At the GGA-PBEsol level, V substituting for Zr (site 1 of 2) in HfNbZr2Ti2N6 in Pm (1 in 4) shows a DOS within ~0.4 eV of E_F of 0.437 states/eV per atom and a spin polarization ratio near the Fermi energy of 2.67 %.
At the r²SCAN level, AgCu2Al3 in P2/m, monoclinic shows a DOS within ~0.4 eV of E_F of 0.295 states/eV per atom.
According to LDA (VWN), alpha-Pt2Si has a DOS within ~0.4 eV of E_F of 0.269 states/eV per atom.
According to r²SCAN, a neutral Ca vacancy in SrCa in P4/mmm, tetragonal (32-atom cell) has a DOS within ~0.4 eV of E_F of 1.188 states/eV per atom.
According to r2SCAN+D3(BJ), a neutral Se antisite on the Te site in PtSeTe in P3m1, trigonal (27-atom cell) has a DOS within ~0.4 eV of E_F of 0.279 states/eV per atom.
According to GGA-PBEsol, LiMgCo12P8 in P-6m2, hexagonal has a DOS within ~0.4 eV of E_F of 0.603 states/eV per atom.
According to GGA-PBEsol, Mg2Cd2ZnCuO6 in Cm, monoclinic has a DOS within ~0.4 eV of E_F of 0.191 states/eV per atom, a spin polarization ratio near the Fermi energy of -60.75 %, a largest atomic spin magnetic moment of 0.573 μB and an E_mix (ref. MgCdZnO3 and MgCdCuO3, both P1) of 8.020 meV/atom.
At the GGA-PBEsol level, a neutral Mo vacancy in beta-MoB2 in R-3m, rhombohedral (24-atom cell) shows a DOS within ~0.4 eV of E_F of 0.293 states/eV per atom.
Experiment gives Ag (Fm-3m) a plasma energy of 9.2 eV (Drude plasma energy). According to GGA-PBEsol, Ag has a DOS within ~0.4 eV of E_F of 0.277 states/eV per atom, a direction-averaged ω_p of 9.227 eV and a direction-averaged resistivity scaling figure of merit (ρ_0λ) of 8.316 10⁻¹⁶ Ω m².
According to LAK, Sc substituting for Nb (site 2 of 3) in HfNb3Al2C2 in P3m1 (1 in 12) has a DOS within ~0.4 eV of E_F of 0.309 states/eV per atom.
At the GGA-PBE level, Ti5Ge3 in P63/mcm, hexagonal shows a DOS within ~0.4 eV of E_F of 0.720 states/eV per atom.
According to GGA-PBEsol, a Li-on-Pd substitution (site 3 of 3) in Pd4Ni2Ge3 in Amm2, orthorhombic (6.25% Li) has a DOS within ~0.4 eV of E_F of 0.252 states/eV per atom.
According to optB88-vdW, a Nb-on-Ta substitution in TaWS2Se2 in P-6m2, hexagonal (1 in 4) (remark: doubtful) has a DOS within ~0.4 eV of E_F of 0.360 states/eV per atom.
According to GFN1-xTB (tight binding), GeSi4C4Sn in R3m, rhombohedral has a DOS within ~0.4 eV of E_F of 0.088 states/eV per atom, a Hill-averaged shear modulus G_H of 75.52 GPa, a VRH Young's modulus of 193.9 GPa, an elastic stiffness c11 of 253.3 GPa, an elastic stiffness c12 of 68.70 GPa and an elastic stiffness c13 of 99.92 GPa.
At the BLYP level, TaSiC2 in P-4m2 shows a DOS within ~0.4 eV of E_F of 0.537 states/eV per atom.
According to r²SCAN, a N-on-C substitution (next to 2 Hf and 4 Zr) in HfZrC2 in P4/mmm, tetragonal (1 in 16) has a DOS within ~0.4 eV of E_F of 0.130 states/eV per atom.